Task: estimate the LAK on r2SCAN geometries result for an O atom (bonded to 3 Ga; 2.69 Å from the defect) at interstitial H (charge -1; as a hydroxyl; nearest metals Ga at 2.3 Å, Ga at 2.5 Å, Ga at 2.6 Å, Ga at 2.9 Å and Ga at 3.2 Å) in amorphous Ga2O3 (remark: such values missed their lab check; a learned potential made the glass; metals trap two of the electrons, and in HSE06 such forms are almost never as stable as charge +1; includes a lasting rearrangement of the glass).
Answer: ¹⁷O QCC (C_Q) 5.48 MHz

Task: estimate the transition-state theory on HSE06-D3(BJ)//r2SCAN+rVV10 result for the reaction Mo(PhEt)2 → Mo(PhEt)* + PhEt (Mo(PhEt)2 = bis(ethylbenzene)molybdenum) on non-crystalline Si3N4 with 4.3 surface NH2 and 4.3 surface NH per square nanometer (A = 1.16 nm², P = 10 Pa) (remark: r2SCAN+rVV10 missed its lab check on sticking probabilities; a lower path may exist; an upper limit; crowded by its periodic images; from a constrained structure, not a true saddle; its edge-sharing tetrahedra may be unusually reactive; one patch of a glass that a learned potential made; the slab has a lower form; with estimated vibrations).
Answer: E_a(from adsorbed state, 250 °C) in the Arrhenius rate law 1.91 eV and log10 of the forward rate constant from the adsorbed state (s⁻¹) at 250 °C -7.4